{"formula": "BiCr2Te6", "sg": "P-31m, trigonal", "case": "spin-polarized, FM", "xc": "DFT-LDA", "formation energy [eV per atom]": -0.06}
{"formula": "ordered In0.6Al0.4P", "sg": "R-3m, rhombohedral", "xc": "HSE06 hybrid DFT", "remark": "doubtful: it includes the strain energy of another functional's geometry", "formation energy [eV per atom]": -0.12}
{"formula": "Zr4As3O", "sg": "Cmmm, orthorhombic", "xc": "DFT-LDA", "remark": "doubtful: it includes the strain energy of another functional's geometry", "formation energy [eV per atom]": -1.45}
{"formula": "Pd2NaCs3H4", "sg": "Amm2, orthorhombic", "xc": "PET-MAD-S 1.6+D3(BJ) (machine-learned potential)", "formation energy [eV per atom]": -0.22}
{"formula": "AuLiKFrTe2", "sg": "P3m1, trigonal", "xc": "r2SCAN meta-GGA", "formation energy [eV per atom]": -0.98}
{"formula": "AuFeSb4", "sg": "P2/m, monoclinic", "xc": "SevenNet-l3i5 (machine-learned potential)", "formation energy [eV per atom]": -0.08}
{"formula": "Pt3PdGe8", "sg": "Pm-3m, cubic", "xc": "TM", "formation energy [eV per atom]": -0.27}
{"formula": "FeGaO4", "sg": "I41md", "xc": "r2SCAN meta-GGA", "formation energy [eV per atom]": -1.48}
{"formula": "Cs2MnFeC6N6", "sg": "Fm-3m", "xc": "mBEEF", "remark": "doubtful: it includes the strain energy of another functional's geometry", "formation energy [eV per atom]": -0.35}
{"formula": "NiRu2Ge2", "sg": "I4mm, tetragonal", "xc": "DFT (PBEsol)", "formation energy [eV per atom]": -0.16}
{"formula": "PbBa2TeO6", "sg": "C2/m, monoclinic", "xc": "HSE06 hybrid DFT", "formation energy [eV per atom]": -1.98}
{"formula": "Al5NiIrRu3", "sg": "P4mm, tetragonal", "xc": "OFR2", "formation energy [eV per atom]": -0.74}
{"formula": "ordered YGa0.5Al0.5", "sg": "P4/mmm, tetragonal", "xc": "PET-OMat-S (machine-learned potential)", "formation energy [eV per atom]": -0.51}
{"formula": "C26H26Br2N2Te3", "sg": "P-1", "xc": "MS0", "remark": "doubtful: it includes the strain energy of another functional's geometry", "formation energy [eV per atom]": -0.01}
{"formula": "Li2Ge2Se3", "sg": "C2/m, monoclinic", "xc": "PET-MAD-S 1.6 (machine-learned potential)", "formation energy [eV per atom]": -0.65}
{"formula": "BiAsOS2", "sg": "P4/nmm, tetragonal", "xc": "rev-vdW-DF2", "formation energy [eV per atom]": -0.68}
{"formula": "Ca2Sb3AsP2", "sg": "P1, triclinic", "xc": "HSE06 hybrid DFT", "formation energy [eV per atom]": -0.47}
{"formula": "CuPdLa2O6", "sg": "R-3, rhombohedral", "xc": "r²SCAN+rVV10", "remark": "doubtful: it includes the strain energy of another functional's geometry", "formation energy [eV per atom]": -2.33}
{"formula": "ordered Cs0.75Rb0.25F", "sg": "Im-3m, cubic", "xc": "SCAN", "formation energy [eV per atom]": -2.81}
{"formula": "ReNb2S4Se2", "sg": "P3m1, trigonal", "xc": "r²SCAN+D3(BJ)", "remark": "doubtful: it includes the strain energy of another functional's geometry", "formation energy [eV per atom]": -0.92}
{"formula": "Zn6CuIr", "sg": "Pmm2, orthorhombic", "xc": "MACE-MPA-0 (machine-learned potential)", "formation energy [eV per atom]": -0.14}
{"formula": "Ta3NbW2Ru2", "sg": "Pmm2", "xc": "MS-B86bl", "remark": "doubtful: it includes the strain energy of another functional's geometry", "formation energy [eV per atom]": -0.27}
{"formula": "Cu3Cd5", "sg": "I4mm, tetragonal", "xc": "PET-MAD-S 1.6 (machine-learned potential)", "formation energy [eV per atom]": 0.05}
{"formula": "Mn3CrZr4", "sg": "P4/mmm, tetragonal", "xc": "rMS-RPBEl", "remark": "doubtful: it includes the strain energy of another functional's geometry", "formation energy [eV per atom]": 0.04}
{"formula": "TiPt", "sg": "Pnma, orthorhombic", "xc": "HSE06 hybrid DFT", "remark": "doubtful: it includes the strain energy of another functional's geometry", "formation energy [eV per atom]": -1.05}
{"formula": "HgAg2Br2I2", "sg": "P1, triclinic", "xc": "r2SCAN meta-GGA", "formation energy [eV per atom]": -0.53}
{"formula": "ZnMn3La2Ge4", "sg": "P-4m2, tetragonal", "xc": "r2SCAN meta-GGA", "remark": "doubtful: it includes the strain energy of another functional's geometry", "formation energy [eV per atom]": -0.55}
{"formula": "PbSi4O9", "sg": "C2, monoclinic", "xc": "BLYP", "remark": "doubtful: it includes the strain energy of another functional's geometry", "formation energy [eV per atom]": -2.51}
{"formula": "CoFeSe3", "sg": "Cmc2_1, orthorhombic", "xc": "r2SCAN meta-GGA", "formation energy [eV per atom]": -0.23}
{"formula": "Pt3CoSr2Si4", "sg": "P-4m2, tetragonal", "xc": "r2SCAN meta-GGA", "formation energy [eV per atom]": -0.85}
{"formula": "Al5NbTi2", "sg": "I4/mmm, tetragonal", "xc": "PET-OMAD-S (machine-learned potential)", "formation energy [eV per atom]": -0.39}
{"formula": "AlK2F6", "sg": "P-3m1, trigonal", "xc": "OFR2", "formation energy [eV per atom]": -2.83}